compound	symmetry	case	method	result
orthorhombic manganese monophosphide	-	(001) face, slab thickness = 5.8 Å	DFT-PBE	⟨d_NN⟩ 2.280 Å; slab thickness between the outermost nuclei 5.173 Å; shortest nearest-neighbor distance 2.246 Å
WP	P-6m2	(11-20) surface, 11.2 Å film	DFT-PBEsol	⟨d_NN⟩ 2.424 Å; slab thickness between the outermost nuclei 10.04 Å; shortest nearest-neighbor distance 2.364 Å
Hf2ZrSe6	No. 12	freestanding sheet, 2 monolayers	PBE+D3(BJ)	⟨d_NN⟩ 2.672 Å; thickness excluding van der Waals radii 9.272 Å; average layer spacing d_avg 6.088 Å
CoFe	-	(110) thin film, approximately 10 Å thick, with Pd on the outermost Fe sites	DFT-PBEsol	⟨d_NN⟩ 2.381 Å; thickness excluding van der Waals radii 8.401 Å; substituent–host nearest-neighbor distance in the film 2.459 Å
CdZnCl4	P2/m	sheet, 3 layers	PBE+D3(BJ)	⟨d_NN⟩ 2.510 Å; thickness excluding van der Waals radii 14.64 Å; average layer spacing d_avg 5.883 Å
InAl3N4	No. 8	(010) face, slab thickness = 6.4 Å	DFT-PBEsol	⟨d_NN⟩ 1.862 Å; slab thickness between the outermost nuclei 5.124 Å; shortest nearest-neighbor distance 1.797 Å
MnAu4	I4/m	(110) surface, 13.7 Å film	DFT-PBEsol	⟨d_NN⟩ 2.765 Å; slab thickness between the outermost nuclei 12.42 Å; shortest nearest-neighbor distance 2.693 Å
GeBi2Se2Te2	R3m	sheet, 1 layer	rev-vdW-DF2	⟨d_NN⟩ 2.940 Å; thickness excluding van der Waals radii 10.79 Å; a-axis length 4.196 Å
NbIrSi	No. 62	(001) face, slab thickness = 10.9 Å	DFT-r2SCAN	⟨d_NN⟩ 2.478 Å; slab thickness between the outermost nuclei 9.424 Å; shortest nearest-neighbor distance 2.358 Å
ScAsSe2Te	No. 160	freestanding sheet, 3 monolayers	PBE+D3(BJ)	⟨d_NN⟩ 2.715 Å; thickness excluding van der Waals radii 25.19 Å; average layer spacing d_avg 9.374 Å
AlVC2	No. 156	(11-20) face, slab thickness = 8.5 Å	DFT-PBE	⟨d_NN⟩ 1.894 Å; slab thickness between the outermost nuclei 7.032 Å; shortest nearest-neighbor distance 1.783 Å
CoMnCTe	Pmn21	(100) surface, 4.4 Å film	DFT-PBEsol	⟨d_NN⟩ 1.987 Å; slab thickness between the outermost nuclei 3.481 Å; shortest nearest-neighbor distance 1.783 Å
MgGeO3 (magnesium metagermanate)	No. 12	(001) face, slab thickness = 12.5 Å	DFT-PBEsol	⟨d_NN⟩ 1.877 Å; slab thickness between the outermost nuclei 10.47 Å; shortest nearest-neighbor distance 1.743 Å
MnFe2	No. 164	(0001) face, slab thickness = 4.9 Å	DFT-PBE	⟨d_NN⟩ 2.270 Å; slab thickness between the outermost nuclei 3.589 Å; shortest nearest-neighbor distance 2.021 Å
Hf3CN2	No. 71	(001) face, slab thickness = 14.5 Å	DFT-r2SCAN	⟨d_NN⟩ 2.226 Å; slab thickness between the outermost nuclei 12.74 Å; shortest nearest-neighbor distance 2.139 Å
hexagonal Ni3Sn	-	(0001) face, slab thickness = 4.3 Å	DFT-PBE	⟨d_NN⟩ 2.506 Å; slab thickness between the outermost nuclei 2.641 Å; shortest nearest-neighbor distance 2.447 Å